First-principles data

ordered Ba0.5Sr0.5Ge [#26], neutral Sr monovacancy, 32-atom cell by HSE06 => electronic DOS in a window of about ±0.4 eV centered on the Fermi energy 0.237 states/eV per atom
SrCa3Ag2Pd2 [P-4m2] by r²SCAN => density ρ 5.426 g cm⁻³, nearest-neighbor distance averaged over all atoms 3.126 angstrom, length of lattice vector a 5.156 angstrom, lattice constant c 7.325 angstrom, average distance d_avg from Pd to the 14 nearest atoms 3.373 angstrom, average distance d_avg from Ag to the 14 nearest atoms 3.373 angstrom
Ti4Nb4Rh [#139] by r²SCAN => length of lattice vector a 9.730 angstrom, lattice constant c 3.203 angstrom, density ρ 7.293 g cm⁻³, nearest-neighbor distance averaged over all atoms 2.746 angstrom, shortest interatomic contact 2.709 angstrom
Bi3SbS6, film, in (110) orientation,, about 8 Å thick (on the ordered crystal's own axes), with Se for the outermost S by PBEsol => electron affinity χ 4.47 eV
ordered Ge3.5Si2.5C [#160], Sn substituting for Ge (site 7 of 7), 1 in 21 by r²SCAN => substitutional energy 0.99 eV
ferroelectric RbH2PO4, F substituting for O (next to 1 H and 1 P), 1 in 16 by r²SCAN => length of lattice vector a 11.04 angstrom, lattice parameter b 11.10 angstrom, lattice constant c 7.442 angstrom, mean distance between the dopant and its 2 nearest neighbours 1.753 angstrom, relative change in mean atomic volume 7.110 %
ordered Hf0.5Ti0.5NiCuGa [#115], neutral Hf monovacancy, 32-atom cell, from the pure elements by PBEsol => energy of formation 0.96 eV
(100) KHBr2 surface [#140], 10.9 Å film by HISS+SOC => electron affinity χ 1.71 eV
In2FeRuGa2 [#38] by r²SCAN => electronic DOS in a window of about ±0.4 eV centered on the Fermi energy 0.623 states/eV per atom, degree of spin polarisation around EF -23.10 %, largest local spin magnetic moment μ_spin 2.135 μ_B
UV2O6 [#162], neutral vanadium monovacancy, 27-atom cell by PBEsol => average outward movement of the atoms coordinating the defect site 0.171 angstrom, maximum atomic displacement in the host lattice 0.178 angstrom
PdGeS2Se [#12], P substituting for S (2-fold site), 1 in 12 by LDA (remark: doubtful) => computed maximum gap around the Fermi energy 0.491 eV
(110) YbHg surface [#221], 15.6 Å film by MS-PBEl (remark: doubtful) => electronic DOS in a window of about ±0.2 eV centered on the Fermi energy 0.609 states/eV per atom